r2SCAN gives ScGa2N3 (P3m1) a calculated minimum direct energy gap of 2.645 eV.

vdW-DF predicts that Ir5Sn7 (I4mm) has an average volume per atom of 21.8 Å3/atom.

GFN1-xTB (tight binding) gives ordered Ge₀.₂₅Si₀.₇₅ (P3m1, #156) ((0001) plane strained biaxially by +2.4%) a lowest Γ-point phonon frequency excluding acoustic modes (imaginary reported as negative) of 77.69 cm⁻¹.

PBE+U gives BaFe2C2O7 (Cmcm) a net magnetic moment μ of 0.00 μB per atom.